Relaxed structures from a DFT study of these cases:
- tetrakis(dimethylamido)hafnium adsorbed on a full inhibitor layer of butyl(dimethylamino)dimethylsilane (bound by SiMe2(nBu)(NMe2) → SiC8H20N* + ½ H2; 1.9 per nm²) on bare Ru(0001)
- the reaction Hf(NMe2)4 → C8H23HfN4* + H* (by C-H scission; Hf(NMe2)4 = tetrakis(dimethylamido)hafnium) at a full inhibitor layer of butyl(dimethylamino)dimethylsilane (bound by SiMe2(nBu)(NMe2) → SiC8H20N* + ½ H2; 1.9 per nm²) on bare Ru(0001)
- the reaction [C8H20NSi]* + Hf(NMe2)4 → NMe2* + [C8H20NSi]Hf(NMe2)3* (Hf(NMe2)4 = tetrakis(dimethylamido)hafnium) at a full inhibitor layer of butyl(dimethylamino)dimethylsilane (bound by SiMe2(nBu)(NMe2) → SiC8H20N* + ½ H2; 1.9 per nm²) on bare Ru(0001)
- tetrakis(dimethylamido)hafnium adsorbed on a full inhibitor layer of butyl(dimethylamino)dimethylsilane (bound by SiMe2(nBu)(NMe2) → SiC8H20N* + ½ H2; 1.9 per nm²), less one molecule per cell, on bare Ru(0001)
- the reaction Hf(NMe2)4 → C8H23HfN4* + H* (by C-H scission; Hf(NMe2)4 = tetrakis(dimethylamido)hafnium) at a full inhibitor layer of butyl(dimethylamino)dimethylsilane (bound by SiMe2(nBu)(NMe2) → SiC8H20N* + ½ H2; 1.9 per nm²), less one molecule per cell, on bare Ru(0001)
- the reaction [C8H20NSi]* + Hf(NMe2)4 → NMe2* + [C8H20NSi]Hf(NMe2)3* (Hf(NMe2)4 = tetrakis(dimethylamido)hafnium) at a full inhibitor layer of butyl(dimethylamino)dimethylsilane (bound by SiMe2(nBu)(NMe2) → SiC8H20N* + ½ H2; 1.9 per nm²), less one molecule per cell, on bare Ru(0001)

They can include metastable forms and reference structures, such as a clean host or a free molecule. Learned potentials proposed many of the starting structures, and made any amorphous part.

A slab (C24H64HfN6Ru100Si2), relaxed in r2SCAN+rVV10 with the first 50 atoms held:
197
Lattice="13.485 0 0 -6.7425 11.6784 0 0 0 27.5" pbc="T T F"
Ru 0 1.557 6
Ru 2.697 1.557 6
Ru 5.394 1.557 6
Ru 8.091 1.557 6
Ru 10.788 1.557 6
Ru -1.349 3.893 6
Ru 1.348 3.893 6
Ru 4.045 3.893 6
Ru 6.742 3.893 6
Ru 9.439 3.893 6
Ru -2.697 6.229 6
Ru 0 6.229 6
Ru 2.697 6.229 6
Ru 5.394 6.229 6
Ru 8.091 6.229 6
Ru -4.046 8.564 6
Ru -1.349 8.564 6
Ru 1.348 8.564 6
Ru 4.045 8.564 6
Ru 6.742 8.564 6
Ru -5.394 10.9 6
Ru -2.697 10.9 6
Ru 0 10.9 6
Ru 2.697 10.9 6
Ru 5.394 10.9 6
Ru 1.348 0.779 8.126
Ru 4.045 0.779 8.126
Ru 6.742 0.779 8.126
Ru 9.439 0.779 8.126
Ru 12.136 0.779 8.126
Ru 0 3.114 8.126
Ru 2.697 3.114 8.126
Ru 5.394 3.114 8.126
Ru 8.091 3.114 8.126
Ru 10.788 3.114 8.126
Ru -1.349 5.45 8.126
Ru 1.348 5.45 8.126
Ru 4.045 5.45 8.126
Ru 6.742 5.45 8.126
Ru 9.439 5.45 8.126
Ru -2.697 7.786 8.126
Ru 0 7.786 8.126
Ru 2.697 7.786 8.126
Ru 5.394 7.786 8.126
Ru 8.091 7.786 8.126
Ru -4.046 10.121 8.126
Ru -1.349 10.121 8.126
Ru 1.348 10.121 8.126
Ru 4.045 10.121 8.126
Ru 6.742 10.121 8.126
Ru 5.399 1.558 10.23
Ru 4.053 3.903 10.242
Ru 6.741 3.894 10.238
Ru -2.695 6.22 10.239
Ru 5.382 6.224 10.245
Ru 8.096 6.226 10.229
Ru -4.049 8.567 10.242
Ru 4.033 8.57 10.25
Ru -2.677 10.888 10.245
Ru 0.006 10.892 10.247
Ru 5.394 10.908 10.249
Ru -0.001 1.551 10.257
Ru 2.701 1.564 10.264
Ru 8.1 1.573 10.266
Ru 10.792 1.553 10.261
Ru -1.351 3.887 10.253
Ru 1.338 3.896 10.252
Ru 9.433 3.884 10.257
Ru 0.006 6.238 10.269
Ru 2.698 6.225 10.252
Ru -1.335 8.562 10.255
Ru 1.335 8.552 10.289
Ru 6.739 8.577 10.254
Ru -5.4 10.903 10.254
Ru 2.695 10.899 10.257
Ru 1.381 0.799 12.296
Ru 4.048 0.792 12.286
Ru 6.748 0.798 12.282
Ru 9.441 0.774 12.284
Ru -0.002 3.131 12.294
Ru 2.703 3.111 12.287
Ru 5.359 3.1 12.285
Ru 10.784 3.128 12.291
Ru -1.35 5.399 12.279
Ru 1.322 5.434 12.297
Ru 9.426 5.433 12.279
Ru 6.756 5.486 12.275
Ru -2.738 7.748 12.27
Ru 2.694 7.797 12.308
Ru 5.398 7.772 12.277
Ru 8.072 7.751 12.286
Ru -4.023 10.146 12.282
Ru -1.377 10.145 12.328
Ru 1.37 10.121 12.31
Ru 4.013 10.113 12.286
Ru 6.747 10.084 12.329
Ru 12.159 0.765 12.402
Ru 8.051 3.135 12.445
Ru 4.056 5.438 12.422
Ru -0.063 7.778 12.433
C -2.022 10.401 14.348
H -2.84 7.75 14.369
C 6.919 9.688 14.414
H 1.966 1.134 14.471
H 6.567 1.374 14.553
N 7.787 3.102 14.603
N 3.977 5.453 14.587
H -2.077 6.125 14.552
H 3.003 7.347 14.588
H 7.898 9.237 14.642
H -3.04 10.027 14.581
N 12.277 0.692 14.706
H 2.891 3.647 14.743
H 1.891 5.099 14.696
H 0.951 10.94 14.714
H -2 11.452 14.678
H 10.172 0.728 14.752
H 8.304 1.075 14.835
N -0.734 7.753 14.787
H 6.159 8.989 14.788
H -0.079 2.477 14.871
H 11.662 2.708 14.878
Hf 6.041 4.55 14.871
H 8.656 6.458 14.904
C -2.068 7.161 14.917
H 4.752 7.392 14.899
H 4.13 10.798 14.94
H 9.343 4.481 14.994
H 1.601 9.363 14.985
C 7.475 1.754 15.056
C 2.839 4.688 15.079
C 3.843 6.815 15.088
C 10.995 0.175 15.212
C -1.022 2.059 15.236
H 4.183 2.105 15.25
H 0.129 5.895 15.206
H 9.763 2.796 15.283
Si 6.846 11.278 15.337
C 1.682 0.585 15.387
C 8.959 3.532 15.369
Si -0.815 9.455 15.396
C 0.936 10.113 15.438
H 1.183 7.278 15.541
C 0.161 6.914 15.599
H -4.219 11.608 15.625
C 8.219 6.641 15.89
N 6.924 6.011 16.004
H -2.409 7.149 15.963
H 8.137 7.73 16.008
H 7.282 1.723 16.137
H 1.612 1.337 16.18
H 2.806 4.696 16.181
H 3.631 6.825 16.167
H 10.93 0.28 16.304
H -1.021 2.065 16.337
C 4.506 2.225 16.289
N 5.396 3.351 16.439
H 8.711 3.64 16.438
H 5 1.282 16.585
H 8.915 6.278 16.665
H -0.158 6.892 16.651
H 2.139 11.444 16.656
H 3.155 9.194 16.81
C 1.507 10.563 16.793
H 3.605 2.321 16.917
H 6.005 7.595 17.062
C 6.238 6.524 17.176
H -2.516 9.006 17.189
C -1.5 9.406 17.156
H 8.022 9.419 17.233
H 5.591 10.225 17.201
C 6.45 10.906 17.154
H 5.303 5.991 17.36
C 2.335 9.483 17.481
H -1.563 10.436 17.522
H 0.708 10.886 17.469
H 1.727 8.581 17.618
H 12.898 0.128 17.709
C 5.929 3.369 17.785
H 6.692 4.137 17.901
H -0.887 8.847 17.869
C -5.841 10.245 17.851
H -5.012 10.957 17.93
H 6.39 2.4 18.042
H 6.86 6.424 18.08
H 5.143 3.548 18.537
H 3.517 10.83 18.699
C 2.897 9.938 18.82
H -4.673 8.118 19.229
H 6.473 9.012 19.161
C 7.329 9.694 19.237
H 3.516 9.166 19.282
H 2.093 10.186 19.517
C -4.97 8.966 19.853
H -4.104 9.628 19.938
H 7.008 10.514 19.888
H 8.287 8.583 20.849

A slab (C24H64HfN6Ru100Si2), relaxed in r2SCAN+rVV10 with the first 50 atoms held:
197
Lattice="13.485 0 0 -6.7425 11.6784 0 0 0 27.5" pbc="T T F"
Ru 0 1.557 6
Ru 2.697 1.557 6
Ru 5.394 1.557 6
Ru 8.091 1.557 6
Ru 10.788 1.557 6
Ru -1.349 3.893 6
Ru 1.348 3.893 6
Ru 4.045 3.893 6
Ru 6.742 3.893 6
Ru 9.439 3.893 6
Ru -2.697 6.229 6
Ru 0 6.229 6
Ru 2.697 6.229 6
Ru 5.394 6.229 6
Ru 8.091 6.229 6
Ru -4.046 8.564 6
Ru -1.349 8.564 6
Ru 1.348 8.564 6
Ru 4.045 8.564 6
Ru 6.742 8.564 6
Ru -5.394 10.9 6
Ru -2.697 10.9 6
Ru 0 10.9 6
Ru 2.697 10.9 6
Ru 5.394 10.9 6
Ru 1.348 0.779 8.126
Ru 4.045 0.779 8.126
Ru 6.742 0.779 8.126
Ru 9.439 0.779 8.126
Ru 12.136 0.779 8.126
Ru 0 3.114 8.126
Ru 2.697 3.114 8.126
Ru 5.394 3.114 8.126
Ru 8.091 3.114 8.126
Ru 10.788 3.114 8.126
Ru -1.349 5.45 8.126
Ru 1.348 5.45 8.126
Ru 4.045 5.45 8.126
Ru 6.742 5.45 8.126
Ru 9.439 5.45 8.126
Ru -2.697 7.786 8.126
Ru 0 7.786 8.126
Ru 2.697 7.786 8.126
Ru 5.394 7.786 8.126
Ru 8.091 7.786 8.126
Ru -4.046 10.121 8.126
Ru -1.349 10.121 8.126
Ru 1.348 10.121 8.126
Ru 4.045 10.121 8.126
Ru 6.742 10.121 8.126
Ru 5.399 1.559 10.229
Ru 4.053 3.904 10.242
Ru 6.74 3.894 10.237
Ru -2.696 6.22 10.239
Ru 5.382 6.223 10.245
Ru 8.096 6.226 10.229
Ru -4.048 8.567 10.241
Ru 4.034 8.57 10.25
Ru -2.677 10.888 10.245
Ru 0.007 10.892 10.246
Ru 5.393 10.907 10.249
Ru -0.001 1.551 10.257
Ru 2.7 1.563 10.265
Ru 8.1 1.572 10.263
Ru 10.792 1.553 10.261
Ru -1.351 3.887 10.253
Ru 1.338 3.896 10.253
Ru 9.433 3.883 10.255
Ru 0.006 6.238 10.269
Ru 2.698 6.224 10.252
Ru -1.335 8.561 10.255
Ru 1.335 8.552 10.289
Ru 6.739 8.577 10.254
Ru -5.401 10.903 10.255
Ru 2.695 10.898 10.257
Ru 1.381 0.8 12.295
Ru 4.048 0.793 12.287
Ru 6.747 0.799 12.28
Ru 9.44 0.772 12.283
Ru -0.002 3.13 12.294
Ru 2.703 3.108 12.288
Ru 5.36 3.1 12.286
Ru 10.785 3.128 12.29
Ru -1.35 5.4 12.279
Ru 1.323 5.434 12.297
Ru 9.425 5.431 12.279
Ru 6.757 5.485 12.275
Ru -2.738 7.749 12.269
Ru 2.694 7.797 12.309
Ru 5.399 7.77 12.277
Ru 8.072 7.752 12.285
Ru -4.022 10.146 12.283
Ru -1.378 10.144 12.327
Ru 1.369 10.121 12.31
Ru 4.012 10.114 12.286
Ru 6.747 10.084 12.329
Ru 12.161 0.763 12.402
Ru 8.052 3.132 12.443
Ru 4.055 5.437 12.425
Ru -0.065 7.777 12.433
C -2.038 10.397 14.342
H -2.846 7.737 14.377
C 6.931 9.684 14.412
H 1.967 1.122 14.498
H 6.572 1.383 14.571
N 7.791 3.112 14.598
N 3.968 5.456 14.588
H -2.072 6.118 14.55
H 2.997 7.353 14.581
H 7.918 9.249 14.636
H -3.054 10.021 14.577
H 10.173 0.734 14.748
N 12.278 0.689 14.708
H 1.882 5.094 14.7
H 0.924 10.958 14.726
H -2.017 11.448 14.675
H 8.313 1.085 14.822
H 2.888 3.647 14.751
N -0.737 7.753 14.786
H 6.185 8.971 14.788
H -0.07 2.47 14.868
H 11.672 2.708 14.882
Hf 6.027 4.54 14.867
H 8.633 6.464 14.902
C -2.068 7.152 14.919
H 4.746 7.393 14.896
H 4.123 10.801 14.947
H 9.342 4.499 14.976
H 1.588 9.383 14.972
C 7.488 1.764 15.057
C 2.832 4.689 15.083
C 3.835 6.819 15.084
C 10.992 0.179 15.213
C -1.013 2.056 15.237
H 4.162 2.087 15.247
H 0.131 5.898 15.208
H 9.771 2.817 15.271
Si 6.841 11.269 15.343
C 1.677 0.576 15.413
C 8.964 3.551 15.358
Si -0.828 9.455 15.393
C 0.92 10.122 15.438
H 1.184 7.285 15.533
C 0.164 6.919 15.597
H -4.228 11.597 15.658
C 8.195 6.644 15.889
N 6.908 5.999 16.003
H -2.402 7.134 15.967
H 8.103 7.731 16.008
H 7.314 1.733 16.142
H 1.599 1.326 16.206
H 2.802 4.7 16.186
H 3.62 6.833 16.163
H 10.925 0.291 16.303
H -1.008 2.061 16.338
C 4.493 2.206 16.284
N 5.385 3.331 16.428
H 8.721 3.664 16.426
H 4.988 1.262 16.575
H 8.896 6.287 16.662
H -0.151 6.901 16.65
H 2.138 11.434 16.66
H 3.125 9.17 16.807
C 1.495 10.56 16.795
H 3.599 2.303 16.919
H 5.979 7.57 17.074
C 6.218 6.499 17.18
H -2.537 9.011 17.179
C -1.517 9.404 17.15
H 8.01 9.412 17.239
H 5.568 10.2 17.185
C 6.425 10.886 17.153
H 5.285 5.96 17.357
C 2.31 9.469 17.479
H -1.574 10.433 17.521
H 0.698 10.892 17.47
H 1.691 8.575 17.618
H 12.863 0.103 17.71
C 5.925 3.348 17.772
H 6.695 4.109 17.885
H -0.91 8.838 17.862
C -5.871 10.227 17.86
H 6.378 2.375 18.031
H -5.05 10.946 17.961
H 6.839 6.394 18.083
H 5.143 3.536 18.526
H 3.517 10.797 18.695
C 2.882 9.915 18.817
H 6.435 8.968 19.137
H 8.788 8.104 19.232
C 7.28 9.658 19.235
H 3.488 9.134 19.279
H 2.083 10.178 19.516
C -5.02 8.937 19.863
H 6.939 10.468 19.889
H -4.166 9.61 19.978
H 8.221 8.534 20.848

A slab (C24H64HfN6Ru100Si2), relaxed in r2SCAN+rVV10 with the first 50 atoms held:
197
Lattice="13.485 0 0 -6.7425 11.6784 0 0 0 27.5" pbc="T T F"
Ru 0 1.557 6
Ru 2.697 1.557 6
Ru 5.394 1.557 6
Ru 8.091 1.557 6
Ru 10.788 1.557 6
Ru -1.349 3.893 6
Ru 1.348 3.893 6
Ru 4.045 3.893 6
Ru 6.742 3.893 6
Ru 9.439 3.893 6
Ru -2.697 6.229 6
Ru 0 6.229 6
Ru 2.697 6.229 6
Ru 5.394 6.229 6
Ru 8.091 6.229 6
Ru -4.046 8.564 6
Ru -1.349 8.564 6
Ru 1.348 8.564 6
Ru 4.045 8.564 6
Ru 6.742 8.564 6
Ru -5.394 10.9 6
Ru -2.697 10.9 6
Ru 0 10.9 6
Ru 2.697 10.9 6
Ru 5.394 10.9 6
Ru 1.348 0.779 8.126
Ru 4.045 0.779 8.126
Ru 6.742 0.779 8.126
Ru 9.439 0.779 8.126
Ru 12.136 0.779 8.126
Ru 0 3.114 8.126
Ru 2.697 3.114 8.126
Ru 5.394 3.114 8.126
Ru 8.091 3.114 8.126
Ru 10.788 3.114 8.126
Ru -1.349 5.45 8.126
Ru 1.348 5.45 8.126
Ru 4.045 5.45 8.126
Ru 6.742 5.45 8.126
Ru 9.439 5.45 8.126
Ru -2.697 7.786 8.126
Ru 0 7.786 8.126
Ru 2.697 7.786 8.126
Ru 5.394 7.786 8.126
Ru 8.091 7.786 8.126
Ru -4.046 10.121 8.126
Ru -1.349 10.121 8.126
Ru 1.348 10.121 8.126
Ru 4.045 10.121 8.126
Ru 6.742 10.121 8.126
Ru 5.399 1.562 10.242
Ru 6.738 3.892 10.234
Ru -2.69 6.23 10.243
Ru 5.382 6.224 10.23
Ru 8.099 6.226 10.213
Ru 4.036 8.569 10.248
Ru 6.738 8.556 10.24
Ru -5.391 10.909 10.217
Ru -0.009 10.887 10.226
Ru 2.707 10.905 10.249
Ru -0.001 1.551 10.262
Ru 2.688 1.56 10.257
Ru 8.085 1.565 10.271
Ru 10.785 1.557 10.261
Ru -1.347 3.888 10.252
Ru 1.349 3.895 10.252
Ru 4.055 3.9 10.253
Ru 9.435 3.882 10.253
Ru 0.006 6.233 10.265
Ru 2.701 6.225 10.258
Ru 1.347 8.546 10.284
Ru -4.039 8.577 10.254
Ru -1.338 8.567 10.257
Ru -2.695 10.891 10.251
Ru 5.393 10.906 10.263
Ru 4.048 0.813 12.292
Ru 6.709 0.775 12.309
Ru 9.45 0.796 12.287
Ru 0.006 3.13 12.294
Ru 2.708 3.082 12.293
Ru 5.378 3.091 12.305
Ru 10.801 3.118 12.283
Ru -1.335 5.407 12.274
Ru 1.331 5.425 12.297
Ru 6.749 5.503 12.252
Ru 9.433 5.456 12.27
Ru 8.084 7.744 12.282
Ru -2.721 7.792 12.287
Ru 2.71 7.786 12.309
Ru 5.409 7.79 12.275
Ru -4.034 10.137 12.324
Ru -1.319 10.139 12.35
Ru 1.367 10.13 12.309
Ru 4.036 10.113 12.291
Ru 6.75 10.087 12.292
Ru 1.355 0.755 12.358
Ru 12.124 0.789 12.407
Ru 8.076 3.168 12.43
Ru 4.07 5.443 12.414
Ru -0.038 7.748 12.408
C -0.008 10.666 14.01
C -5.531 10.96 13.985
H 7.191 10.066 14.102
H 1.164 10.538 14.096
H 6.595 0.024 14.403
H -2.692 8.01 14.392
H -4.587 10.493 14.38
H 9.195 5.339 14.515
H -2.089 6.303 14.517
H 2.998 7.383 14.526
N 8.137 3.512 14.579
N 4.063 5.531 14.583
N 12.201 0.641 14.739
H 10.241 3.926 14.717
H 8.307 7.182 14.714
H 3.534 11.451 14.725
H 8.929 1.554 14.837
H 3.155 3.657 14.827
Hf 6.166 4.682 14.825
H 2.014 4.996 14.786
H 4.749 7.515 14.81
N -0.595 7.77 14.775
H 4.857 10.278 14.792
C -1.987 7.321 14.91
H -1.165 2.741 15.023
H 1.082 2.688 15.022
C 9.263 4.343 14.991
C 3.87 6.9 15.031
H 10.705 2.046 15.139
C 3.01 4.692 15.141
H 0.063 5.801 15.051
H 7.224 1.74 15.225
H 4.454 1.998 15.202
C 4.521 11.255 15.158
Si 0.409 0.316 15.306
C 8.19 2.236 15.285
C 11.748 1.888 15.388
Si -0.406 9.475 15.378
C 0.209 6.781 15.517
H 1.262 7.031 15.474
H -2.81 9.995 15.601
C 7.823 7.308 15.691
H 7.348 8.302 15.686
H 2.326 1.718 15.787
C 1.252 1.904 15.763
N 6.856 6.268 15.942
H -2.318 7.309 15.96
H 9.248 4.522 16.08
H 3.666 6.944 16.113
H 1.929 9.064 16.091
C 4.865 2.13 16.209
H 3.02 4.724 16.243
H 4.422 11.217 16.249
H 8.445 2.379 16.344
N 5.638 3.341 16.315
C -1.956 9.98 16.281
H 5.497 1.249 16.416
H 1.702 11.496 16.379
H 11.836 1.822 16.483
H 8.611 7.328 16.466
H -0.106 6.719 16.569
C 1.033 9.454 16.593
H 6.381 10.097 16.725
H -1.844 10.99 16.678
H 0.942 2.257 16.751
H 4.04 2.103 16.94
H -4.649 9.941 16.908
C 6.965 11.006 16.906
H -2.188 9.321 17.12
C 6.177 6.553 17.195
H 5.736 7.562 17.184
C 1.357 10.83 17.178
H 5.37 5.842 17.388
H 0.813 8.754 17.408
C 6.258 3.39 17.626
C -5.203 10.611 17.573
H 0.453 11.299 17.588
H 6.367 11.608 17.607
H 7.01 4.179 17.69
H -4.561 11.49 17.716
H 9.986 1.074 17.941
H 6.76 2.438 17.857
H 3.294 10.236 17.894
H 6.871 6.514 18.05
C 2.419 10.777 18.273
H 5.518 3.56 18.426
C 9.574 0.48 18.761
H 7.406 9.062 18.77
H -3.626 8.676 18.915
C -5.405 9.914 18.915
H 2.039 10.18 19.11
H 8.715 1.027 19.159
H 10.329 0.424 19.548
C -4.103 9.435 19.542
H -5.92 10.599 19.598
H -3.394 10.26 19.656
H -4.266 8.995 20.527

A slab (C16H40N2Ru100Si2), relaxed in r2SCAN+rVV10 with the first 50 atoms held:
160
Lattice="13.485 0 0 -6.7425 11.6784 0 0 0 27.5" pbc="T T F"
Ru 0 1.557 6
Ru 2.697 1.557 6
Ru 5.394 1.557 6
Ru 8.091 1.557 6
Ru 10.788 1.557 6
Ru -1.349 3.893 6
Ru 1.348 3.893 6
Ru 4.045 3.893 6
Ru 6.742 3.893 6
Ru 9.439 3.893 6
Ru -2.697 6.229 6
Ru 0 6.229 6
Ru 2.697 6.229 6
Ru 5.394 6.229 6
Ru 8.091 6.229 6
Ru -4.046 8.564 6
Ru -1.349 8.564 6
Ru 1.348 8.564 6
Ru 4.045 8.564 6
Ru 6.742 8.564 6
Ru -5.394 10.9 6
Ru -2.697 10.9 6
Ru 0 10.9 6
Ru 2.697 10.9 6
Ru 5.394 10.9 6
Ru 1.348 0.779 8.126
Ru 4.045 0.779 8.126
Ru 6.742 0.779 8.126
Ru 9.439 0.779 8.126
Ru 12.136 0.779 8.126
Ru 0 3.114 8.126
Ru 2.697 3.114 8.126
Ru 5.394 3.114 8.126
Ru 8.091 3.114 8.126
Ru 10.788 3.114 8.126
Ru -1.349 5.45 8.126
Ru 1.348 5.45 8.126
Ru 4.045 5.45 8.126
Ru 6.742 5.45 8.126
Ru 9.439 5.45 8.126
Ru -2.697 7.786 8.126
Ru 0 7.786 8.126
Ru 2.697 7.786 8.126
Ru 5.394 7.786 8.126
Ru 8.091 7.786 8.126
Ru -4.046 10.121 8.126
Ru -1.349 10.121 8.126
Ru 1.348 10.121 8.126
Ru 4.045 10.121 8.126
Ru 6.742 10.121 8.126
Ru 2.692 1.559 10.247
Ru 6.744 3.897 10.245
Ru -2.699 6.232 10.247
Ru 2.697 6.229 10.247
Ru 6.739 8.555 10.244
Ru -5.398 10.91 10.221
Ru -0.012 10.895 10.216
Ru 2.709 10.903 10.238
Ru -0.003 1.559 10.252
Ru 5.396 1.558 10.262
Ru 8.084 1.555 10.263
Ru 10.788 1.556 10.256
Ru -1.349 3.895 10.255
Ru 1.352 3.896 10.256
Ru 4.049 3.891 10.254
Ru 9.436 3.892 10.257
Ru 0.001 6.233 10.254
Ru 5.396 6.227 10.253
Ru 8.089 6.228 10.253
Ru -4.045 8.567 10.256
Ru -1.343 8.559 10.253
Ru 1.343 8.55 10.261
Ru 4.045 8.562 10.253
Ru -2.695 10.897 10.256
Ru 5.393 10.905 10.263
Ru 1.345 0.752 12.345
Ru 4.042 0.811 12.293
Ru 6.725 0.774 12.339
Ru 9.441 0.803 12.286
Ru 0.021 3.141 12.284
Ru 2.711 3.109 12.302
Ru 5.392 3.118 12.305
Ru 8.088 3.12 12.301
Ru 10.76 3.136 12.298
Ru -1.358 5.428 12.294
Ru 1.365 5.42 12.297
Ru 4.047 5.439 12.3
Ru 6.743 5.454 12.309
Ru 9.44 5.454 12.305
Ru 8.102 7.745 12.298
Ru -2.729 7.794 12.289
Ru 2.741 7.78 12.294
Ru 5.389 7.772 12.303
Ru -4.043 10.132 12.318
Ru -1.333 10.116 12.349
Ru 1.376 10.131 12.293
Ru 4.04 10.093 12.287
Ru 6.753 10.1 12.307
Ru 12.117 0.814 12.388
Ru -0.018 7.754 12.393
C -0.001 10.687 13.963
C -5.61 11.06 14.032
H 1.164 10.489 14.089
H 7.111 10.185 14.167
H 6.652 0.046 14.385
H -4.68 10.624 14.463
N 12.129 0.89 14.694
N -0.091 7.759 14.704
H 10.156 0.145 14.761
H 10.682 2.427 14.83
H -0.895 5.808 14.8
H 1.381 6.248 14.786
H 1.182 2.882 14.914
H -1.125 2.999 14.863
H -2.113 7.097 14.85
H 2.03 7.895 14.864
H 4.665 10.571 14.881
H -2.951 9.22 15.148
C 11.691 2.209 15.205
C -1.117 6.811 15.193
C 1.21 7.251 15.196
C 4.396 11.586 15.191
Si 0.344 0.534 15.274
Si -0.47 9.455 15.285
H 2.349 1.854 15.711
C 1.283 2.097 15.669
C -2.229 9.595 15.875
H -2.441 10.659 16.027
H 7.774 0.21 16.333
H 11.655 2.211 16.305
H -1.112 6.757 16.292
H 1.223 7.182 16.291
H 4.312 11.623 16.285
H 1.69 9.498 16.502
H 0.983 2.496 16.644
H -2.377 9.083 16.829
C 0.667 9.8 16.754
H 6.3 10.387 16.77
H -4.726 10.221 16.939
C 6.89 11.298 16.912
C 0.699 11.272 17.178
H -0.307 11.628 17.431
H 13.051 0.255 17.595
H 0.371 9.173 17.606
C -5.268 10.928 17.577
H 2.119 0.133 17.667
H 8.992 1.84 17.767
H 2.603 11.06 18.138
C 1.635 11.527 18.355
C 8.581 1.33 18.642
H 7.638 1.822 18.89
H 7.368 9.445 18.876
H -3.643 9.108 18.991
C -5.448 10.309 18.959
H 1.247 11.018 19.244
H 9.269 1.485 19.475
C -4.13 9.881 19.591
H -5.958 11.029 19.608
H -3.438 10.723 19.668
H -4.277 9.477 20.594

A slab (C16H40N2Ru100Si2), relaxed in r2SCAN+rVV10 with the first 50 atoms held:
160
Lattice="13.485 0 0 -6.7425 11.6784 0 0 0 27.5" pbc="T T F"
Ru 0 1.557 6
Ru 2.697 1.557 6
Ru 5.394 1.557 6
Ru 8.091 1.557 6
Ru 10.788 1.557 6
Ru -1.349 3.893 6
Ru 1.348 3.893 6
Ru 4.045 3.893 6
Ru 6.742 3.893 6
Ru 9.439 3.893 6
Ru -2.697 6.229 6
Ru 0 6.229 6
Ru 2.697 6.229 6
Ru 5.394 6.229 6
Ru 8.091 6.229 6
Ru -4.046 8.564 6
Ru -1.349 8.564 6
Ru 1.348 8.564 6
Ru 4.045 8.564 6
Ru 6.742 8.564 6
Ru -5.394 10.9 6
Ru -2.697 10.9 6
Ru 0 10.9 6
Ru 2.697 10.9 6
Ru 5.394 10.9 6
Ru 1.348 0.779 8.126
Ru 4.045 0.779 8.126
Ru 6.742 0.779 8.126
Ru 9.439 0.779 8.126
Ru 12.136 0.779 8.126
Ru 0 3.114 8.126
Ru 2.697 3.114 8.126
Ru 5.394 3.114 8.126
Ru 8.091 3.114 8.126
Ru 10.788 3.114 8.126
Ru -1.349 5.45 8.126
Ru 1.348 5.45 8.126
Ru 4.045 5.45 8.126
Ru 6.742 5.45 8.126
Ru 9.439 5.45 8.126
Ru -2.697 7.786 8.126
Ru 0 7.786 8.126
Ru 2.697 7.786 8.126
Ru 5.394 7.786 8.126
Ru 8.091 7.786 8.126
Ru -4.046 10.121 8.126
Ru -1.349 10.121 8.126
Ru 1.348 10.121 8.126
Ru 4.045 10.121 8.126
Ru 6.742 10.121 8.126
Ru 5.389 1.559 10.245
Ru 6.742 3.892 10.249
Ru -2.697 6.22 10.246
Ru 2.695 6.227 10.248
Ru 8.086 6.229 10.249
Ru -4.059 8.558 10.243
Ru -5.397 10.904 10.24
Ru 0.004 10.898 10.229
Ru -0.003 1.549 10.263
Ru 2.695 1.555 10.255
Ru 8.091 1.56 10.261
Ru 10.795 1.551 10.26
Ru -1.352 3.891 10.253
Ru 1.346 3.891 10.254
Ru 4.046 3.894 10.251
Ru 9.434 3.89 10.255
Ru -0.003 6.236 10.256
Ru 5.392 6.222 10.26
Ru -1.335 8.563 10.25
Ru 1.34 8.566 10.257
Ru 4.037 8.555 10.252
Ru 6.749 8.569 10.259
Ru -2.683 10.904 10.252
Ru 2.688 10.902 10.251
Ru 5.399 10.909 10.254
Ru 1.374 0.78 12.292
Ru 4.023 0.812 12.295
Ru 6.739 0.782 12.304
Ru 9.405 0.783 12.294
Ru 0.012 3.128 12.294
Ru 2.694 3.111 12.306
Ru 5.389 3.118 12.3
Ru 8.089 3.116 12.303
Ru 10.769 3.14 12.295
Ru -1.36 5.414 12.296
Ru 1.368 5.419 12.289
Ru 4.038 5.436 12.307
Ru 6.75 5.444 12.308
Ru 9.428 5.434 12.304
Ru 8.087 7.745 12.301
Ru -2.728 7.792 12.298
Ru 2.687 7.76 12.291
Ru 5.409 7.772 12.32
Ru -4.037 10.135 12.299
Ru -1.388 10.091 12.327
Ru 1.341 10.14 12.293
Ru 4.034 10.091 12.302
Ru 6.691 10.1 12.338
Ru 12.139 0.807 12.409
Ru 0.033 7.766 12.408
C -2.421 9.303 14.044
C 5.461 9.575 14.053
H -2.785 8.215 14.188
H 4.33 9.802 14.183
H 6.282 0.651 14.412
H 5.543 8.551 14.486
H -3.248 9.885 14.498
N 12.122 0.764 14.731
N -0.025 7.729 14.702
H 10.088 0.144 14.834
H 10.342 1.896 14.847
H -0.123 5.622 14.784
H 1.087 10.523 14.788
H -5.014 11.531 14.829
H 0.457 1.847 14.946
H -1.012 2.834 14.938
H -1.705 6.418 14.851
H 1.923 8.568 14.883
H 1.852 6.803 14.976
C 10.733 0.942 15.215
H 4.717 2.496 15.2
C -0.667 6.483 15.188
Si -0.967 9.202 15.229
C -0.577 1.891 15.288
C 1.344 7.727 15.268
Si 6.075 10.848 15.279
C 6.498 0.373 15.469
C 0.255 10.61 15.507
C -5.581 11.016 15.61
H -5.173 10.004 15.701
H 4.398 0.093 15.831
H 7.299 1.052 15.781
C 4.876 2.152 16.228
C 5.23 0.672 16.255
H 10.693 0.946 16.312
H -0.64 6.431 16.284
H -0.601 1.882 16.388
H 1.314 7.78 16.365
H 0.693 10.406 16.496
H 4.093 8.755 16.622
H -5.42 11.53 16.565
H 5.681 2.756 16.655
H 3.247 10.285 16.715
H 3.961 2.357 16.788
H -2.435 8.023 16.894
C -1.688 8.82 16.926
C 5.401 10.432 16.999
C 4.065 9.708 17.165
H 5.352 0.33 17.29
H -2.181 9.718 17.306
H 6.186 9.808 17.45
H 5.404 11.351 17.603
H -0.92 8.54 17.653
H 2.512 7.671 18.384
H 1.596 9.182 18.41
C 3.739 9.442 18.634
C 2.452 8.659 18.847
H 4.577 8.899 19.086
H 3.681 10.401 19.161
H 2.243 8.516 19.908
